Computed values

[DFT-PBEsol] CoCu2 in I4/mmm: mean atomic volume = 11 A^3/atom
[HSEsol] Sc2InAl3Cd3O12 in #8: calculated VBM–CBM gap = 3.3 eV
[PET-OMAD-S (machine-learned potential)] TlAlPAs in #160: mean atomic volume = 25 A^3/atom
[LDA (VWN)] Hf3ZrS8 in C2/m: calculated VBM–CBM gap = 0.6 eV